formula & system & theory & remark & adsorbate formation energy averaged over the layer, 0.7 nm⁻², with the chemical potential set by N2(g) [eV] & adsorbate formation energy averaged over the layer, 2.2 nm⁻², with the chemical potential set by N2(g) [eV] & adsorbate formation energy averaged over the layer, 4.4 nm⁻², with the chemical potential set by N2(g) [eV] \\
\hline
atomic N adlayer on Si-terminated C54-TiSi2(111) & supercell area of 1.36 nm² & optB88-vdW//rev-vdW-DF2 & not checked against measurements & -1.26 & -1.37 & -1.41 \\